rev-vdW-DF2 run on LiRh4GaO8 (F-43m, cubic), neutral Rh_{Ga}, 56-atom cell, μi = μi(pure element) (remark: doubtful: it includes the strain energy of another functional's geometry) finished: formation energy = 4.10 eV
GGA-PBEsol run on Tl2Cr2PbO8 (R-3m), neutral O vacancy (site 1 of 2), 26-atom cell, from the pure elements finished: formation energy = 4.02 eV
DFT-LDA run on SrCaNCl(11-20) surface (R3m, rhombohedral), slab thickness = 11.2 Å finished: computed smallest direct gap = 1.151 eV
HSE06 hybrid DFT run on Fe3Co3Pt2Ni2 (P4mm, tetragonal) finished: computed band gap = 0.00 eV
DFT-LDA run on Zr2O(11-20) surface (P-3m1, trigonal), slab thickness = 6.5 Å finished: work function = 2.47 eV
r2SCAN meta-GGA run on Sr2AuAg3Al4 (P-4m2, tetragonal), neutral V_{Al} (site 2 of 3), supercell of 30 atoms finished: density of states within about 0.4 eV of the Fermi level = 0.474 states/eV per atom
HSE06+D3 run on ordered Al0.5In1.5Se5 (P1, triclinic) finished: mean distance from Al to its 4 nearest neighbours = 2.441 Å
DFT-LDA run on In2S3 (R-3c), As substituting for S, 1 in 18 (remark: doubtful: the moment doesn't fit the electron count, so bands are partly filled on this k-mesh) finished: net spin moment of the cell = 1.125 μB, largest spin moment on one atom = 0.606 μB
SevenNet-l3i5+D3(BJ) (machine-learned potential) run on La2PbI2 (P-3m1) finished: lowest optical phonon at the zone centre (negative if imaginary) = 48.36 cm⁻¹
HSE06 hybrid DFT run on Ba2PdSn6 (P-3m1), (10-10) surface, 5.9 Å film finished: computed band gap = 0.00 eV
GGA-PBEsol run on TiMoGe4 (C2/m, monoclinic), neutral V_{Mo}, 36-atom cell, μi = μi(pure element) finished: formation energy = 2.96 eV
HSE06+D3(BJ) run on HgB2C8N8 (P-3m1, trigonal), neutral V_{B}, supercell of 38 atoms (remark: doubtful: the run may have ended in a false, metastable or unconverged electronic or spin state) finished: computed gap between filled and empty levels = 1.879 eV
MACE-MPA-0 (machine-learned potential) run on PdGaO2 (R-3m, rhombohedral) finished: volume = 12.0 Å³ per atom
r2SCAN meta-GGA run on Ta2Co(100) surface (I4/mcm, tetragonal), slab thickness = 6.1 Å finished: mean distance to the nearest neighbour = 2.470 Å, distance between the film's outermost nuclei = 4.524 Å, shortest distance between two atoms = 2.397 Å
GGA-PBEsol run on ordered Zn0.25Cd0.75Te (P-43m, cubic) finished: computed band gap = 0.78 eV
GGA-PBEsol run on kotulskite (PdTe), (10-10) surface, slab thickness = 14.4 Å finished: work function = 4.81 eV
r2SCAN meta-GGA run on TaRh (P4/nmm, tetragonal) (remark: doubtful) finished: mean Fermi velocity = 3.943 10⁵ m/s
SOGGA run on LaAuSi (P-6m2, hexagonal), Sr_{La}, substituted fraction x = 1/8 finished: density of states within about 0.4 eV of the Fermi level = 0.668 states/eV per atom
HSE06 hybrid DFT run on MgYAuCu, (110) film, about 7 Å thick, with Pd for the outermost Au (remark: doubtful) finished: density of states within about 0.2 eV of the Fermi level = 0.550 states/eV per atom
DFT-LDA run on Fe4RuSi7 (Amm2, orthorhombic), dopants far apart finished: density of states within about 0.4 eV of the Fermi level = 0.624 states/eV per atom
r2SCAN meta-GGA run on hexagonal TiB2, Nb_{Ti}, dopant: Nb, 6.25% finished: density of states within about 0.4 eV of the Fermi level = 0.156 states/eV per atom
r2SCAN meta-GGA run on Ta2Fe3Sn (P63/mmc, hexagonal), neutral V_{Sn}, supercell of 36 atoms finished: density of states within about 0.4 eV of the Fermi level = 0.798 states/eV per atom, spin polarisation near the Fermi level = 30.07 %, net spin moment of the cell = 37.19 μB, largest spin moment on one atom = 2.442 μB
HSE06 hybrid DFT run on ordered Ga2SiTe0.5Se0.5 (I-4, tetragonal) finished: computed band gap = 1.33 eV
r2SCAN+SOC run on ZrMoN (P4/nmm, tetragonal) finished: density of states within about 0.2 eV of the Fermi level = 0.396 states/eV per atom